Calculated properties

monoclinic ZrO2 [P21/c], Cl on O's site next to Sc on Zr's site by PBE0 -> pair binding energy for Cl_O^+1 + Sc_Zr^-1 → (Cl_O-Sc_Zr)^0 (positive if bound) 0.71 eV, pair binding energy for Cl_O^0 + Sc_Zr^-1 → (Cl_O-Sc_Zr)^-1 (positive if bound) 0.57 eV
half-Heusler ScNiSb [F-43m, #216], (111)-oriented surface, outermost layer Sb, subsurface Ni, from the bulk band edges by HSE06 -> ionisation energy 4.9 eV
Sr5Ge2N6 [C2/c], C on N's site, site 8f at 0.22 0.07 0.44 by HSE06 -> (0/-1) charge transition level above the VBM 1.34 eV, (0/-1) charge transition level below the CBM 1.17 eV
MgSnAsP [Cc, #9], (010)-oriented surface, outermost layer Mg, subsurface SnAsP, from the bulk band edges by HSE06 -> ionisation energy 5.6 eV